When a surface Mo atom (bonded to O and 10 Mo, and to Cl of the adsorbate; 1.1 Å below the adsorbate-free surface's top heavy atom; one of 2 alike) beside reacted AlCl3 (split into AlCl2 (on O) and Cl (on Mo)) on Mo(110), with half a layer of O in threefold hollows (2×1) (coverage 0.89 per nm²) is calculated with PBEsol ΔSCF on r2SCAN+rVV10 geometries (remark: its lab check passed, but had no case like this; other products may be lower), the Mo 3d5/2 BE (vs. E$_{F}$, one-point calibration to experiment) is 228.08 eV and the Mo 3d5/2 binding energy shift relative to the substrate peak is 0.18 eV.